Calculated properties

BP:Ge (F-43m, [Ge] = 1.3×10²¹ cm⁻³, 3.12% of the B sublattice), periodic array of neutral dopants, at the undoped r2SCAN lattice, no spin-orbit coupling by HSE06 on r²SCAN geometries (remark: this method missed its lab check) → computed carrier-induced bandgap shift at matched electron density (undoped host, uniform neutralising background) -0.033 eV, optical effective mass of the undoped host with the same number of electrons added in a jellium background 0.407 m_e, unscreened free-carrier plasma energy of the undoped crystal with as many electrons and a uniform neutralising background 2.13 eV
GaP (F-43m) at a substitutional Mg doping level of 3.9×10²⁰ cm⁻³ (Ga-site dopant fraction x = 1.56%), periodic array of neutral dopants, at the undoped r2SCAN lattice, no spin-orbit coupling by r²SCAN (remark: the same calculation in HSE06 missed its lab check) → computed host band gap change from the same number of free holes alone (jellium countercharge, no dopant atoms) 0.012 eV, optical effective mass of the undoped host with the same number of holes in a jellium background 0.441 m_e, unscreened free-carrier plasma energy of the dopant-free host under p-type jellium doping to the same carrier concentration 1.10 eV